Computed values

## intermetallic CaAuZn2Pb (space group No. 107)
HSE12s results
atomic volume: 22.9 Å^3/atom

## SnZr3STe7 (space group No. 156)
DFT (LDA) results
atomic volume: 27.7 Å^3/atom